Computed values

We ran ωB97X-D3(BJ) on the gas-phase reaction Hf(CH3)2Cp2 + SiH(OSiH3)3 → HfH(CH3)2Cp + Si(OSiH3)3(cyclo[CHCHCHCHCH]) (second reactant: a molecular model of a hydride; surface modeled: silica) and found that its reaction entropy ΔS_r (298 K, 1 bar) is 38.1 J/(mol K) and its ΔZPE_rxn is -15.6 kJ mol⁻¹.
When an O atom (bonded to 2 Ti at 1.92 to 2.09 Å and 1 Zr at 2.03 Å; 2.5 Å from the defect's centre; 1.8 Å into the amorphous ZrO2 from the electrode's outer plane) at interstitial O (1.7 Å into the amorphous ZrO2 from the electrode's outer plane) in a stack of sandwich of non-crystalline ZrO2 between TiN(001) slabs (oxygen content raised by 5.2 atoms per nm²) is calculated with r2SCAN ΔSCF (remark: atoms' shifts narrowly missed their lab check; one small model of the interface; includes a wider rearrangement of the stack; atoms move off their sites; the oxide's binding energies are probably too high), the O 1s BE (vs. E_F, calibrated to one measured line) is 529.56 eV.
When a freestanding GaN thin film with (100) surfaces and 5 cation layers derived from the Fm-3m rocksalt structure (uncovered surfaces) is calculated with r2SCAN+rVV10 (remark: not checked against measurements), the average surface M–N_5c bond length is 2.11 Å and the average q_Bader of surface N bound to 5 cations is -1.65 e.
When chlorine at a Σ5 coincidence-site-lattice symmetric tilt boundary in fcc Cu, (310) plane and [001] tilt axis (solute in place of Cu, solute density per area 4.95 nm⁻²) is calculated with PBEsol + Landauer transport (remark: the same calculation in r2SCAN missed its lab check on pure metals' clean boundaries; the solute changed the boundary's structure), the excess specific resistance relative to the clean boundary is 0.664 fΩ m², the resistance-area product is 0.816 fΩ m², the average probability of electron reflection is 48.4 % and the area-normalized Landauer conductance is 0.5926 ×10¹⁵ S/m².
When ruthenium in an interstitial position in cubic gallium monoarsenide is calculated with HSE06 (remark: a lower state may be missing; this method missed its lab check on levels), the emission bandwidth at room temperature for electron capture by a center of charge +1 is 0.25 eV.
When SrSnO3 perovskite (0% biaxially strained (110) film, P-1 structure, pseudo-cubic axes a ≤ b, single-domain fixed-strain response at 0 K) is calculated with PBEsol (remark: not checked against measurements; functionals give different space groups), the out-of-plane ε_r between E = −1 and +1 MV/cm is 17.4, the P(1 MV/cm) − P(0) along the film normal is 1.45 μC/cm2 and the out-of-plane energy storage density at 1 MV/cm is 0.72 J/cm³.
When an unsupported 5-cation-layer HfO2 (111) slab cleaved from the monoclinic P21/c phase (under +1.5% biaxial strain, clean surfaces) is calculated with one-shot HSE06 on r2SCAN+rVV10 orbitals and geometries (remark: not checked against measurements; the k-mesh can miss a band edge), the IP (average of both sides) is 7.84 eV, the mean of the top- and bottom-surface EAs is 2.10 eV and the computed VBM–CBM gap (counting any surface states) is 5.74 eV.
We ran PBEsol on r2SCAN geometries on silver replacing copper in copper dialuminide (CuAl2) (No. 140) (remark: not checked against measurements) and found that its solution energy of Ag relative to bulk Ag and bulk Cu is 0.73 eV.
When the entrance-channel complex of the gas-phase NbF5 + SiCl3 → NbF4 + SiCl3F abstraction (multiplicity = 2) is calculated with r2SCAN-D4//ωB97X-D3(BJ) (remark: not checked against measurements), the ΔH_298 with respect to the isolated reactants is -18.1 kJ mol⁻¹.
We ran r2SCAN on In_Mo at the unstable stacking fault along the 1/2[11-1] slip path on (112) in molybdenum (Mo) (No. 229) (remark: not checked against measurements) and found that its ΔE_seg (site adjacent to the fault plane, nearest position, negative = segregation favored) is -0.780 eV.
We ran PBE0-D3(BJ)//ωB97X-D3(BJ) on the gas-phase dissociative ionization e⁻ + Te(SiH3)2 → Te(SiH3)⁺ + SiH3 + 2 e⁻ (remark: not checked against measurements) and found that its minimum energy thermochemically required for the reaction at 0 K is 11.19 eV.
When a random distribution of interstitial hydrogen in tungsten silicide (WSi2) (No. 139) (mean over directions with stationary atoms, 12.2 defects for every 100 sites of the host lattice) is calculated with r2SCAN + Kubo-Greenwood on PBEsol geometries (remark: not checked against measurements; the host has few or slow carriers, so it may be off severalfold), the residual electrical resistivity is 15.2 μΩ-cm and the ρ_res/c (c = defect concentration) is 1.2 μΩ cm per % of sites.
When YAu2 (I4/mmm) (r2SCAN structure) is calculated with PBEsol, the (ρ₀λ)_a, constant mean free path is 16.9 ×10⁻¹⁶ Ω m², the ρλ along the c axis at constant λ is 14.0 ×10⁻¹⁶ Ω m² and the ρλ product (constant mean free path, from the direction-averaged conductivity) is 15.8 ×10⁻¹⁶ Ω m².
We ran r2SCAN+rVV10//rev-vdW-DF2 on the reaction Rh(C2H4)2(acac)* + O* → Rh(C2H4)2* + CH3C(O)2CHC(CH3)O* on Rh(111) (acac: acetylacetonate) (remark: this method puts whole depositions too far uphill; the slab's lower magnetic state isn't used) and found that its reaction energy for separately adsorbed reactants and products is 1.00 eV.
We ran HSE06 (partly with r2SCAN force constants) + T-matrix and Boltzmann transport on palladium replacing aluminum in α-aluminum(III) oxide (defect charge +1, concentration 1e20 cm⁻³, carrier-phonon scattering not included) (remark: the same calculation in r2SCAN missed its lab check on dopants that give free carriers; the defect's scattering is probably a little low) and found that its κ_L (⊥ c, 300 K) is 29.5 W/m·K and its lattice thermal conductivity along the c axis at room temperature is 30.6 W/m·K.
We ran transition-state theory on ωB97M-V//PBE0-D3(BJ) on the gas-phase reaction BBr3 + H2O → BBr2(OH) + HBr (remark: not checked against measurements; the barrier from the reactants' complex may be much higher) and found that its log10(k′/s⁻¹), with k′ the pseudo-first-order rate constant at 100 Pa co-reactant and 200 °C is -0.3, its log10(k′/s⁻¹), with k′ the pseudo-first-order rate constant at 100 Pa co-reactant and 300 °C is 0.2 and its log10(k′/s⁻¹), with k′ the pseudo-first-order rate constant at 100 Pa co-reactant and 400 °C is 0.7.